Simulation summary

Formula  Symmetry  Case  Theory  Remark  Result
substoichiometric polar Pca2_1 ZrO2 with uncompensated oxygen vacancies occupying 1.56% of the O sublattice  -  epitaxially constrained to the polar phase's -2% biaxially strained (001) plane, in its own most stable orientation, Zr32O63 cell  DFT (PBEsol)  not checked against measurements  min(apc, bpc, cpc) 4.950 Å; second-longest pseudocubic lattice parameter 5.150 Å; maximum pseudocubic lattice parameter 5.271 Å
bulk diffusion of F in Rh  -  -  RPBE  the same calculation in r2SCAN missed its lab check  F_Rh–V_Rh pair migration barrier 1.81 eV; interstitial F hop barrier 0.80 eV
2H-WSe2 (P63/mmc) with 6.25% of the Se atoms replaced by Sb (2.0×10²¹ cm⁻³)  -  bulk layered structure, periodically repeated neutral impurities, r2SCAN+rVV10 lattice of the pure host, spin-orbit coupling not included  HSE06 on r2SCAN+rVV10 geometries  this method missed its lab check  rigid-band optical mass of the undoped host at the same hole density 0.838 mₑ; unscreened plasma energy of the undoped host in the rigid-band approximation at the same hole concentration 1.82 eV
zinc telluride  -  phosphorus incorporated on the tellurium sublattice paired with the hydrogen interstitial, most stable configuration of each charge state  hybrid DFT (HSE06)  the pair may not be bound; not checked against measurements  ε(0/2−) − Ev 1.96 eV; linear pressure coefficient of ε(0/-2) − E_VBM -30 meV/GPa; rate of change with pressure of EC − ET for the (0/-2) level 139 meV/GPa
o-phase Hf0.5Zr0.5O2 MIM stack (TiN(111) electrodes, O excess of 5.6 atoms nm⁻²)  -  added N atom (bonded to 3 Ti at 2.00 to 2.29 Å and 2 Zr at 2.16 to 2.39 Å; 1.4 Å outside the electrode's outer plane that the polarization points away from) at interstitial N (1.4 Å outside the electrode's outer plane that the polarization points away from) in a stack  r2SCAN ΔSCF  atoms' shifts narrowly missed their lab check; one small model of the interface; the oxide has a head-to-head domain wall; includes a wider rearrangement of the stack; atoms move off their sites  N 1s BE (vs. EF, calibrated to one measured line) 396.53 eV; N 1s core-level shift (CLS) referenced to the mean binding energy within the electrode in the absence of the defect -0.45 eV
gaseous CF3OCHF2  -  name: difluoromethyl trifluoromethyl ether  G0W0@ωB97X-D3(BJ)//ωB97X-D3(BJ)  not checked against measurements  ionisation energy of occupied level 8, counted from the highest, degenerate levels grouped 20.3 eV; ionisation energy of occupied level 9, counted from the highest, degenerate levels grouped 21.7 eV; ionisation energy of occupied level 10, counted from the highest, degenerate levels grouped 22.1 eV; ionisation energy of occupied level 11, counted from the highest, degenerate levels grouped 23.7 eV; ionisation energy of occupied level 12, counted from the highest, degenerate levels grouped 25.7 eV; ionisation energy of occupied level 13, counted from the highest, degenerate levels grouped 34.3 eV
alpha-gallium oxide  -  selenium incorporated on the oxygen sublattice  DD-RSH-CAM  a further charge may be stable  highest stable defect charge state 6 e; lowest thermodynamically stable charge state 0.00 e
fourth transition state in the aqueous cleavage of the Si-N bond of Si(NH2)3-N(CH3)SiH3 (a cluster model of SiCN) by HF with H3O⁺  -  3 further explicit waters, etchant at 1 mol/L, its parts already together, associative path; at this point: Si-F forms  B3LYP-D4/C-PCM  -  Si–N distance to the leaving group 1.725 Å; imaginary frequency (absolute value) 100 cm-1; silicon–fluorine separation along the forming bond 2.659 Å; angle between the incoming and leaving groups at the reaction center 169 °
the gas-phase dissociative electron attachment e⁻ + Te(OiPr)2 → Te(OiPr)⁻ + OiPr  -  -  r2SCAN-D4//ωB97X-D3(BJ)  not checked against measurements  0 K thermochemical threshold energy 0.48 eV
surface step MoO2Br2* + Si* → MoO2Br* + SiBr* on the Si-terminated tetragonal MoSi2(112) surface carrying 16.9 preadsorbed Si per nm²  -  surface cell area 1.24 nm²  RPBE//rev-vdW-DF2  the surface itself rearranges; the layer rearranges into a lower form than its reference; the layer has a lower arrangement that the search missed  reaction barrier referenced to the separately adsorbed reactants 0.54 eV
reaction O2* → 2 O* on Ir(111) precovered with 2.5 Me-amd per nm²  -  1.61 nm² cell, Me-amd: N,N'-dimethylacetamidinate  harmonic transition-state theory on optB88-vdW//rev-vdW-DF2  the same calculation in rev-vdW-DF2 missed its lab check on clean surfaces' barriers; an adsorbed state may be short-lived  log₁₀ of the forward rate constant kf (s⁻¹) at 200 °C 12.8; log₁₀ of the forward rate constant kf (s⁻¹) at 300 °C 12.8; log₁₀ of the forward rate constant kf (s⁻¹) at 400 °C 12.8
ordered AlSb0.125As0.875  No. 216  rhenium incorporated on the aluminum sublattice, ordered alloy, 16e, local environment 3As+1Sb, average bond 2.49 Å  hybrid DFT (HSE06)  -  E_ZPL (electron capture, initial charge +1) 1.01 eV; reorganisation energy λ for electron capture by a centre of charge +1 0.09 eV; peak photon energy emitted if electron capture by the +1 charge state is radiative 0.92 eV; 300 K emission peak width (FWHM) for capture of a CBM electron by the +1 charge state 0.16 eV
zero-bias MIM junction of FE Hf0.5Zr0.5O2(001) (Pca2_1) with Mo(110) on both sides  -  8 cation planes thick, ordered alloy, bcc Mo strained to fit the film, abrupt single-domain model, polarization counted from cubic fluorite, with Ta in place of all the outermost cations and 1/2 O added for each outermost cation at its top interface  TASK on r2SCAN+rVV10 geometries  not checked against measurements; such voltages were far off in lab checks, mostly with the wrong sign  V_built-in (top-electrode minus bottom-electrode electron barrier, zero electric displacement) 0.26 V
divanadium nitride  No. 162  cadmium interstitial  PBEsol on r2SCAN geometries  not checked against measurements  solution energy of Cd relative to bulk Cd 7.57 eV
ligand exchange between WBr5 and SiH3N(CH3)2 to give W(N(CH3)2)Br4 and SiH3Br in the gas phase  -  -  ωB97X-D3(BJ)  -  reacting W-Br bond length in reactant 1 2.39 Å; Mayer bond order in reactant 1 of the W–Br bond involved in the reaction 1.20; net charge on the W atom in reactant 1 by Hirshfeld partitioning 0.39 e; length of the silicon–nitrogen bond that reacts in the second reactant 1.72 Å; Si-N Mayer BO (reacting bond, reactant 2) 1.11; Hirshfeld charge on Si in the second reactant 0.34 e
monoclinic zirconia  No. 14  nitrogen incorporated on the oxygen sublattice, O site, CN = 3 (Zr), d_avg = 2.09 Å, M = 1 μB (q = +2), 0 μB (q = +1), metastable at q = +1  hybrid DFT (HSE06)  it has rearranged away from the named sites; one charge is never the lowest (negative U); the host also self-traps holes; such barriers missed their lab check, and real ones can be far lower  activation barrier for capture of a hole at charge +1, Marcus model 0.08 eV
InN in the P63mc structure containing 8.9×10²⁰ silicon impurities per cubic centimeter on 2.78% of the indium lattice positions  -  neutral dopants in a periodic supercell, undoped r2SCAN lattice parameters, without SOC  HSE06 on r2SCAN geometries  not checked against measurements  electron–dopant coupling strength (RMS matrix element × cell volume, Δk = 0.55 Å⁻¹, 1.44 eV from the CB edge) 25 eV Å³
interstitial Si in amorphous Hf41Si11N48  -  relaxation started from the biggest holes in the network, averaged over sites  DFT (r2SCAN)  a learned potential made the glass  Bader effective charge of Si at its stable site, positive for electron loss 0.19 e; volume enclosed by the zero-flux surfaces around Si at its equilibrium site 18.1 Å^3; m_Si at the local minimum 0 μB; equilibrium distance between Si and the closest atom 1.84 Å
copper  No. 225  cleavage fracture on a (100) plane decorated with Li_Cu substitutional defects, 3.92 Li atoms/nm² (1 per 4 primitive surface cells), charge-neutral supercell, cleaved between atomic layers 1.79 Å apart  DFT (r2SCAN)  not checked against measurements  relaxed work of separation W_sep (both surfaces combined) 3.08 J/m²
hydroxylated rutile SnO2(110) with terminal OH at 4.7 nm⁻² and bridging OH at 4.7 nm⁻²  -  reaction O-H* + InEt3 → O-InEt2* + C2H6 (first ligand exchange), 1.29 nm² surface cell  transition-state theory on HSE06-D3(BJ)//r2SCAN+rVV10  r2SCAN+rVV10 missed its lab check on barriers; a lower path may exist; charge probably enters the slab's conduction band, so it's sensitive to the k-mesh and method; other bonds change too; sensitive to the slab's thickness  lg(k/s⁻¹), adsorbed state → TS, at 100 °C 10.0; lg(k/s⁻¹), adsorbed state → TS, at 200 °C 10.6; lg(k/s⁻¹), adsorbed state → TS, at 300 °C 11.0; lg(k/s⁻¹), adsorbed state → TS, at 400 °C 11.2
SiH3SiH2SiH2 on the Si-terminated (111) surface of NiSi2 precovered with 8.7 Cl/nm²  -  surface cell area 1.15 nm²  rev-vdW-DF2  this method missed its lab check on clean surfaces; the surface itself rearranges; the layer rearranges into a higher form than its reference, and a lower one may exist; an adsorbed state may be short-lived  ΔE_ads relative to the clean surface (positive = weaker adsorption) 1.39 eV
CaMgSi2O6 glass  -  one Ar atom, at one cell's bottleneck, in a ring of 1 Ca, 2 Mg, 3 Si and 6 O atoms, centred 1.97 Å from the nearest atom of the undisturbed glass, closest contact Ar to O 2.52 Å  rev-vdW-DF2 on r2SCAN+rVV10 geometries  not checked against measurements; a learned potential made the glass; bonds of the glass change  activation energy of permeability (peak of the lowest-barrier path across the glass, gas-phase reference) 2.45 eV; migration barrier from the lowest-energy site to the highest saddle point on the most favorable path through the glass 2.52 eV
Pca2₁ ZrO2 with 12.5% Sc on cation sites, compensated by vacancies on 3.12% of O sites  -  (001) thin film, in-plane biaxial strain +2%, one Zr28Sc4O62 quasirandom supercell, homogeneous ferroelectric switching along the Pbcm path in which O²⁻ penetrates the cation planes  DFT (r2SCAN)  not checked against measurements; the polar phase is strongly distorted  switching barrier Eb 181.8 meV per formula unit; relative energy of the reversed state (initial state = 0, dopants not redistributed) 10.2 meV per formula unit; spontaneous polarisation along c, taken as half the switched charge 80.3 μC cm⁻²
ditungsten nitride  No. 141  suspended (001)-oriented film, 0.79 nm in thickness,, 12-atomic-layer film, top and bottom W-terminated, cut placed 0.14 Å above the next N layer, 300 K, current along whichever in-plane ⟨100⟩ axis conducts less  RPBE on rescaled r2SCAN geometries  not checked against measurements  ballistic conductance per unit width at E − EF = -0.2 eV 6.48 G₀/nm; ballistic conductance per unit width at E − EF = -0.1 eV 6.41 G₀/nm; ballistic conductance per unit width at E − EF = +0.1 eV 4.27 G₀/nm; ballistic conductance per unit width at E − EF = +0.2 eV 4.88 G₀/nm
tungsten trioxide  No. 14  manganese interstitial  hybrid DFT (HSE06)  a lower state may be missing; a less sure level; may be too deep; less sure for a partly filled d or f shell; the host's gap is unsure; this method missed its lab check  ε(2+/+) − Ev 3.13 eV; Ec − ε(2+/+) 0.03 eV
hexagonal La2O3(0001) dosed from the pristine state to 3.3 adsorbed HCl per nm²  -  reaction HCl(g) → HCl(surface, split or whole), 1.20 nm² surface cell  HSE06//r2SCAN+rVV10  not checked against measurements; a rebuilt layer, which a real surface needn't reach  average reaction energy from zero to this coverage -2.15 eV; avg. reaction energy, initial coverage 1.7 nm⁻², final coverage as stated -2.38 eV
β-Si3N4(10-10) slab capped with 4.5 NH2/nm² and 4.5 NH/nm²  -  etch step (*N)3Si(NH2) + HCl(g) → (*N)2SiCl(NH2) + *NH (HCl breaking the Si-N back bond), 1.32 nm² surface cell  RPBE//r2SCAN+rVV10  r2SCAN+rVV10 missed its lab check on barriers; a higher saddle may lie on the way; the saddle covers only a later part of the step; the saddle covers only part of the step  Ea,rev 0.30 eV
first transition state in the aqueous cleavage of the Si-C bond of SiF3-C2H5 (a cluster model of a low-k film, as made or after a plasma) by HF  -  3 further explicit waters, etchant at 1 mol/L, associative path; at this point: Si-F forms and H transfer  ωB97M-V/SMD//B3LYP-D4  -  Si(central)–C(leaving) Wiberg index 0.82; intrinsic atomic orbital (IAO) charge on the Si center 1.97 e; IAO partial charge of the leaving carbon atom -0.74 e; Wiberg bond index (WBI) for the incipient Si–F bond 0.17
a 3-layer stack of α-In2Se3-type In2S3 (fourfold side up) in AcBbA BaCcB CbAaC stacking  -  sites lettered from the bottom, anions in capitals  r2SCAN+rVV10  not checked against measurements; rough, as the gap is nearly or fully closed  Ev relative to the top-surface vacuum level (maximum at k = 0.29 × ΓM from Γ) -3.938 eV; layer-projected weight of the valence band maximum (VBM) on layer 1 from the bottom 100 %; layer-projected weight of the valence band maximum (VBM) on layer 2 from the bottom 0.00 %; layer-projected weight of the valence band maximum (VBM) on layer 3 from the bottom 0.00 %; conduction band minimum at Γ relative to the top vacuum level -3.975 eV; proportion of the conduction-band-edge state localised in layer 1 from the bottom 100 %
CH2CNH adsorbed on Al-terminated NiAl(100)  -  -  r2SCAN+rVV10//rev-vdW-DF2  the same calculation in rev-vdW-DF2 missed its lab check  adsorption energy E_ads (negative = bound) -3.68 eV; formation energy (gas-phase references: CH4, NH3, H2) 1.10 eV
Si(100)-(2×1)-H phase with all dimers doubly occupied as H–Si–Si–H  -  band of the C-C stretch of CH bonded to two C and Hf (mixed with the bend of CH bonded to two C and Hf; the 2nd highest in wavenumber of 3 such; 5 modes per cell) at the reacting site after the step Si-H* + Hf(MeCp)2Me(OMe) → Si-Hf(MeCp)2(OMe)* + CH4, cell area 1.2 nm²  DFT (PBEsol)  not checked against measurements; the product may have lower forms; rough, from few k-points  IIR per cell (in-plane, x + y) 21 km/mol
a-GaZnO (Ga:Zn = 2:1)  -  O atom (bonded to 1 Ga and 2 Zn; 3.06 Å from the defect) at an O vacancy holding one H (charge -1; as H on metal; the missing O was bonded to 3 Ga; nearest metals Ga at 1.5 Å, Ga at 2.0 Å, Zn at 2.7 Å, Ga at 2.8 Å and Zn at 3.4 Å)  HSE06 on r2SCAN geometries  such values missed their lab check; a learned potential made the glass; metals trap two of the electrons  ¹⁷O quadrupole coupling constant (C_Q) 4.61 MHz